DFT results

wurtzite HgSe (P63mc) by r²SCAN -> density 7.85 g/cm³, energy above competing phases 9 meV/atom, cohesive energy 1.75 eV/atom, states at Fermi level 0.01 per eV per atom [measured: HgSe (F-43m): cohesive energy 344 kJ/mol (heats of formation); HgSe (tiemannite, F-43m): density 8.266 g/cm³]